Computed values

clean 2×1-reconstructed Si(001) surface, band of the antisymmetric deformation of SiH3 bonded to C (mixed with the umbrella of SiH3 bonded to C; 2 modes per cell) at the reacting site after the step SiH4(g) → SiH3* + H* (at the two atoms of one dimer (bare Si and bare C)), A_cell = 2.4 nm²; PBEsol (remark: not checked against measurements; the product may have lower forms); IR intensity per cell with the field normal to the surface: 0.1 km/mol
α-cristobalite SiO2(101) surface with 4.9 NH2/nm², band of the symmetric N-H stretch of weakly hydrogen-bonded NH2 bonded to Si (the lower in wavenumber of 2 such; one mode per cell) at the reacting site before the step N-H* + Hf(NEtMe)4 → N-Hf(NEtMe)3* + HNEtMe, A_cell = 1.6 nm²; PBEsol (remark: not checked against measurements; one of several forms of this termination); IR intensity per cell with the field normal to the surface: 3.4 km/mol
2×1-reconstructed (100) face of germanium with each row consisting of identically oriented OH–Ge–Ge–H dimers, band of the torsion of CH3 bonded to C (mixed with the skeletal bend at N bonded to two C and Hf; 2 modes per cell) at the reacting site after the step O-H* + Hf(NEtMe)4 → O-Hf(NEtMe)3* + HNEtMe, A_cell = 1.3 nm²; rev-vdW-DF2 (remark: not checked against measurements; the product may have lower forms); IR intensity per cell with the field normal to the surface: 7.9 km/mol
hydroxylated (-111) surface of monoclinic HfO2 with 2.3 terminal OH/nm² and 2.3 bridging OH/nm², band of the antisymmetric Mo-C stretch of C bonded to Mo and O (mixed with the skeletal bend at Hf bonded to seven O; the higher in wavenumber of 2 such; 2 modes per cell) at the reacting site after the step Mo(CO)6 → Mo(CO)5* + CO, A_cell = 1.3 nm²; PBEsol (remark: not checked against measurements; the product may have lower forms; rough, from few k-points); sum of the two in-plane components of the infrared intensity per cell: 64 km/mol
β-Si3N4(0001) covered with NH2 (6.0 nm⁻²) and NH (6.0 nm⁻²), band of the antisymmetric N-H stretch of weakly hydrogen-bonded NH2 bonded to Si (one mode per cell) at the reacting site after the step N-H* + SiMe3Cl → N-SiMe3* + HCl, A_cell = 1.5 nm²; r2SCAN+rVV10 (remark: not checked against measurements; the product may have lower forms); IR intensity per cell with the field normal to the surface: 14 km/mol
hydroxylated α-Al2O3(0001), with 15.3 bridging OH per nm², band of the bend of OH bonded to two Al and Mo (the 3rd highest in wavenumber of 4 such; one mode per cell) at the reacting site after the step O-H* + MoOCl4 → O-MoOCl3* + HCl, 1.4 nm² cell; rev-vdW-DF2 (remark: not checked against measurements; the product may have lower forms); IR intensity per cell with the field normal to the surface: 0.3 km/mol
clean Ru(0001), band of the antisymmetric Mo-O stretch of O bonded to Mo and Ru (one mode per cell) at the reacting site after the step MoO2Cl2 → MoO2Cl* + Cl*, A_cell = 1.0 nm²; r2SCAN+rVV10 (remark: not checked against measurements; the product may have lower forms); IR intensity per cell with the field normal to the surface: 0.0 km/mol